Computed values

When rhombohedral Li2TaNbO6 in R-3 is calculated with GGA-PBEsol, the hole mass (harmonic mean over directions) is 1.803 m_e, the shear modulus (Hill average) is 99.42 GPa, the Young's modulus (Hill average) is 243.9 GPa, the elastic constant C11 is 270.5 GPa and the elastic constant C12 is 51.87 GPa.
When cubic KLaTi2O6 in Fm-3m is calculated with GGA-PBEsol (remark: doubtful), the hole mass (harmonic mean over directions) is 1.378 m_e.
We ran GGA-PBEsol on trigonal HfSi5C6 in P3m1 and found that its hole mass (harmonic mean over directions) is 0.764 m_e.
We ran PW91 on Cd2ZnTe3 in Imm2 (-3% biaxial strain in the (010) plane, other dimensions held) and found that its hole mass (harmonic mean over directions) is 0.188 m_e.
We ran r²SCAN on orthorhombic BST50 in Amm2 (remark: doubtful) and found that its hole mass (harmonic mean over directions) is 1.214 m_e.
When ScInGa2O6 in R3 is calculated with GGA-PBE (remark: doubtful), the hole mass (harmonic mean over directions) is 2.019 m_e.
We ran rev-vdW-DF2 on Mo4Se5S3 in Cm (+1% uniaxial strain along [010]) and found that its hole mass (harmonic mean over directions) is 0.892 m_e, its energy relative to the unstrained cell is 0.977 meV/atom and its uniaxial stress, positive in tension is 1.688 GPa.
We ran GGA-PBE on InGa2AlO6 in R3 (+1.5% biaxial strain in the (0001) plane) and found that its hole mass (harmonic mean over directions) is 1.769 m_e, its energy relative to the unstrained cell is 5.743 meV/atom and its mean in-plane stress, positive in tension is 6.036 GPa.